Simulation summary

Calculations on Hf$_6$O in P$\bar{3}$1c with r2SCAN yield a ρ$_{el}$-ph (T = 300 K, lowest-resistivity direction) of 51.69 μΩ·cm, a maximum-to-minimum directional resistivity ratio of 1.50, an electrical resistivity due to phonon scattering at 77 K, calculated with Ziman's formula and the r2SCAN functional of 12.67 μΩ·cm, a phonon-limited temperature coefficient of resistivity α (r2SCAN, 300 K) of 0.351 % per K, a τ$_{Drude}$ (300 K, r2SCAN) of 12.7 fs and an unscreened plasma frequency ω$_p$ from the r²SCAN functional of 2.41 eV.
Calculations on CrB-type scandium monosilicide with PBEsol yield a ρ$_{el}$-ph (T = 300 K, lowest-resistivity direction) of 8.48 μΩ·cm, a maximum-to-minimum directional resistivity ratio of 5.24, an electron-phonon resistivity at 77 K in the Ziman approximation of 1.40 μΩ·cm, a phonon-limited temperature coefficient of resistivity α (300 K) of 0.411 % per K, a Drude transport lifetime τ$_{tr}$ at T = 300 K of 18.4 fs and a PBEsol plasma energy of 3.94 eV.
With PBEsol, we obtain for AlTi$_4$C$_3$ in P6$_3$/mmc a ρ$_{el}$-ph (T = 300 K, lowest-resistivity direction) of 12.24 μΩ·cm, a maximum-to-minimum directional resistivity ratio of 4.59, an electron-phonon resistivity at 77 K in the Ziman approximation of 0.95 μΩ·cm, a phonon-limited temperature coefficient of resistivity α (300 K) of 0.467 % per K, a Drude transport lifetime τ$_{tr}$ at T = 300 K of 34.2 fs and a PBEsol plasma energy of 2.94 eV.
With PBEsol, we obtain for PtTe in R$\bar{3}$m a ρ$_{el}$-ph (T = 300 K, lowest-resistivity direction) of 10.35 μΩ·cm, a maximum-to-minimum directional resistivity ratio of 1.92, an electron-phonon resistivity at 77 K in the Ziman approximation of 2.50 μΩ·cm, a phonon-limited temperature coefficient of resistivity α (300 K) of 0.346 % per K, a Drude transport lifetime τ$_{tr}$ at T = 300 K of 9.9 fs and a PBEsol plasma energy of 6.34 eV.
Calculations on NiLaPO in P4/nmm (spin-orbit: if heavy) with r2SCAN yield a ρ$_{el}$-ph (T = 300 K, lowest-resistivity direction) of 39.56 μΩ·cm, a maximum-to-minimum directional resistivity ratio of 165.12, a ρ$_{ph}$(77 K) from Ziman's formula (r2SCAN, with any SOC correction) of 12.16 μΩ·cm, a r2SCAN phonon-limited temperature coefficient of resistivity α at 300 K with any correction for spin-orbit coupling of 0.351 % per K, a r2SCAN Drude scattering time τ of electrons at 300 K, including any SOC correction of 5.2 fs and an ω$_p$ (r2SCAN + SOC correction, if any) of 4.00 eV.
Calculations on Y4InS3 in Pm-3m with PBEsol yield a ρ$_{el}$-ph (T = 300 K, lowest-resistivity direction) of 24.65 μΩ·cm, a maximum-to-minimum directional resistivity ratio of 1.00, an electron-phonon resistivity at 77 K in the Ziman approximation of 3.93 μΩ·cm, a phonon-limited temperature coefficient of resistivity α (300 K) of 0.362 % per K, a Drude transport lifetime τ$_{tr}$ at T = 300 K of 16.8 fs and a PBEsol plasma energy of 3.44 eV.
With PBEsol, we obtain for Mg$_2$BC in R3m a ρ$_{el}$-ph (T = 300 K, lowest-resistivity direction) of 7.29 μΩ·cm, a maximum-to-minimum directional resistivity ratio of 1.39, an electron-phonon resistivity at 77 K in the Ziman approximation of 0.58 μΩ·cm, a phonon-limited temperature coefficient of resistivity α (300 K) of 0.479 % per K, a Drude transport lifetime τ$_{tr}$ at T = 300 K of 10.3 fs and a PBEsol plasma energy of 7.67 eV.
Calculations on Sn$_2$AlFe$_3$ in P6/mmm with PBEsol yield a ρ$_{el}$-ph (T = 300 K, lowest-resistivity direction) of 10.42 μΩ·cm, a magnitude of the mean spin polarization P of the phonon-limited conductivity of 0.00 % and a highest spin polarisation of the phonon-limited conductivity along any direction of 0.00 %.
Calculations on dizirconium silicide in I4/mcm (spin-orbit: if heavy) with r2SCAN yield a ρ$_{el}$-ph (T = 300 K, lowest-resistivity direction) of 12.04 μΩ·cm, a maximum-to-minimum directional resistivity ratio of 2.61, a ρ$_{ph}$(77 K) from Ziman's formula (r2SCAN, with any SOC correction) of 2.44 μΩ·cm, a r2SCAN phonon-limited temperature coefficient of resistivity α at 300 K with any correction for spin-orbit coupling of 0.380 % per K, a r2SCAN Drude scattering time τ of electrons at 300 K, including any SOC correction of 19.1 fs and an ω$_p$ (r2SCAN + SOC correction, if any) of 3.54 eV.
With PBEsol, we obtain for Ga$_2$Ca$_2$NaN$_2$F in I4/mmm a ρ$_{el}$-ph (T = 300 K, lowest-resistivity direction) of 11.07 μΩ·cm, a maximum-to-minimum directional resistivity ratio of 1359.46, an electron-phonon resistivity at 77 K in the Ziman approximation of 2.62 μΩ·cm, a phonon-limited temperature coefficient of resistivity α (300 K) of 0.374 % per K, a Drude transport lifetime τ$_{tr}$ at T = 300 K of 24.6 fs and a PBEsol plasma energy of 3.46 eV.
With PBEsol, we obtain for Sn$_7$Ga$_3$Dy$_6$ in P$\bar{6}$ a ρ$_{el}$-ph (T = 300 K, lowest-resistivity direction) of 24.66 μΩ·cm, a maximum-to-minimum directional resistivity ratio of 1.05, an electron-phonon resistivity at 77 K in the Ziman approximation of 4.85 μΩ·cm, a phonon-limited temperature coefficient of resistivity α (300 K) of 0.349 % per K, a Drude transport lifetime τ$_{tr}$ at T = 300 K of 15.6 fs and a PBEsol plasma energy of 3.54 eV.
With PBEsol, we obtain for Fe$_6$MnV in P4/mmm a ρ$_{el}$-ph (T = 300 K, lowest-resistivity direction) of 12.19 μΩ·cm, an average phonon-limited current spin polarization of -5 %, a magnitude of the mean spin polarization P of the phonon-limited conductivity of 5 % and a highest spin polarisation of the phonon-limited conductivity along any direction of 20 %.
Calculations on Y2Fe15Ga2 in R-3m with PBEsol yield a ρ$_{el}$-ph (T = 300 K, lowest-resistivity direction) of 66.84 μΩ·cm, an average phonon-limited current spin polarization of 40 %, a magnitude of the mean spin polarization P of the phonon-limited conductivity of 40 % and a highest spin polarisation of the phonon-limited conductivity along any direction of 42 %.
With PBEsol, we obtain for NiFeMnSi in F$\bar{4}$3m a ρ$_{el}$-ph (T = 300 K, lowest-resistivity direction) of 17.38 μΩ·cm, an average phonon-limited current spin polarization of 76 %, a magnitude of the mean spin polarization P of the phonon-limited conductivity of 76 % and a highest spin polarisation of the phonon-limited conductivity along any direction of 76 %.
Calculations on MgZn2-type Tc$_2$Sc with PBEsol yield a ρ$_{el}$-ph (T = 300 K, lowest-resistivity direction) of 66.60 μΩ·cm, a maximum-to-minimum directional resistivity ratio of 1.17, an electron-phonon resistivity at 77 K in the Ziman approximation of 11.99 μΩ·cm, a phonon-limited temperature coefficient of resistivity α (300 K) of 0.359 % per K, a Drude transport lifetime τ$_{tr}$ at T = 300 K of 3.6 fs and a PBEsol plasma energy of 4.28 eV.
Calculations on AlV$_2$TiC$_2$ in P6$_3$/mmc with r2SCAN yield a ρ$_{el}$-ph (T = 300 K, lowest-resistivity direction) of 12.69 μΩ·cm, a maximum-to-minimum directional resistivity ratio of 4.37, an electrical resistivity due to phonon scattering at 77 K, calculated with Ziman's formula and the r2SCAN functional of 0.85 μΩ·cm, a phonon-limited temperature coefficient of resistivity α (r2SCAN, 300 K) of 0.509 % per K, a τ$_{Drude}$ (300 K, r2SCAN) of 23.8 fs and an unscreened plasma frequency ω$_p$ from the r²SCAN functional of 3.47 eV.
With r2SCAN, we obtain for ZrScN$_2$ in P4/mmm (spin-orbit: if heavy) a ρ$_{el}$-ph (T = 300 K, lowest-resistivity direction) of 10.12 μΩ·cm, a maximum-to-minimum directional resistivity ratio of 1.09, a ρ$_{ph}$(77 K) from Ziman's formula (r2SCAN, with any SOC correction) of 0.56 μΩ·cm, a r2SCAN phonon-limited temperature coefficient of resistivity α at 300 K with any correction for spin-orbit coupling of 0.482 % per K, a r2SCAN Drude scattering time τ of electrons at 300 K, including any SOC correction of 10.3 fs and an ω$_p$ (r2SCAN + SOC correction, if any) of 6.65 eV.
With r2SCAN, we obtain for Ti7Cd3C4 in R-3m a ρ$_{el}$-ph (T = 300 K, lowest-resistivity direction) of 17.02 μΩ·cm, a maximum-to-minimum directional resistivity ratio of 14.25, an electrical resistivity due to phonon scattering at 77 K, calculated with Ziman's formula and the r2SCAN functional of 3.03 μΩ·cm, a phonon-limited temperature coefficient of resistivity α (r2SCAN, 300 K) of 0.412 % per K, a τ$_{Drude}$ (300 K, r2SCAN) of 17.6 fs and an unscreened plasma frequency ω$_p$ from the r²SCAN functional of 3.36 eV.
Calculations on L12 Ni$_3$Fe with PBEsol yield a ρ$_{el}$-ph (T = 300 K, lowest-resistivity direction) of 2.05 μΩ·cm, an average phonon-limited current spin polarization of 92 %, a magnitude of the mean spin polarization P of the phonon-limited conductivity of 92 % and a highest spin polarisation of the phonon-limited conductivity along any direction of 92 %.
Calculations on Ti5Cd2C3 in R-3m with PBEsol yield a ρ$_{el}$-ph (T = 300 K, lowest-resistivity direction) of 12.81 μΩ·cm, a maximum-to-minimum directional resistivity ratio of 9.56, an electron-phonon resistivity at 77 K in the Ziman approximation of 2.18 μΩ·cm, a phonon-limited temperature coefficient of resistivity α (300 K) of 0.417 % per K, a Drude transport lifetime τ$_{tr}$ at T = 300 K of 20.3 fs and a PBEsol plasma energy of 3.64 eV.
Calculations on Ni$_2$Nb$_5$B$_5$ in Cmcm with PBEsol yield a ρ$_{el}$-ph (T = 300 K, lowest-resistivity direction) of 15.35 μΩ·cm, a maximum-to-minimum directional resistivity ratio of 2.28, an electron-phonon resistivity at 77 K in the Ziman approximation of 1.56 μΩ·cm, a phonon-limited temperature coefficient of resistivity α (300 K) of 0.457 % per K, a Drude transport lifetime τ$_{tr}$ at T = 300 K of 20.4 fs and a PBEsol plasma energy of 3.19 eV.
Calculations on hexagonal niobium diboride with PBEsol yield a ρ$_{el}$-ph (T = 300 K, lowest-resistivity direction) of 8.35 μΩ·cm, a maximum-to-minimum directional resistivity ratio of 1.04, an electron-phonon resistivity at 77 K in the Ziman approximation of 0.71 μΩ·cm, a phonon-limited temperature coefficient of resistivity α (300 K) of 0.450 % per K, a Drude transport lifetime τ$_{tr}$ at T = 300 K of 7.9 fs and a PBEsol plasma energy of 8.53 eV.
With PBEsol, we obtain for Co$_2$Fe in P$\bar{3}$m1 a ρ$_{el}$-ph (T = 300 K, lowest-resistivity direction) of 3.02 μΩ·cm, an average phonon-limited current spin polarization of 95 %, a magnitude of the mean spin polarization P of the phonon-limited conductivity of 95 % and a highest spin polarisation of the phonon-limited conductivity along any direction of 95 %.
With PBEsol, we obtain for TiMo2C3 in P63/mmc a ρ$_{el}$-ph (T = 300 K, lowest-resistivity direction) of 20.79 μΩ·cm, a maximum-to-minimum directional resistivity ratio of 1.40, an electron-phonon resistivity at 77 K in the Ziman approximation of 1.13 μΩ·cm, a phonon-limited temperature coefficient of resistivity α (300 K) of 0.507 % per K, a Drude transport lifetime τ$_{tr}$ at T = 300 K of 22.6 fs and a PBEsol plasma energy of 3.07 eV.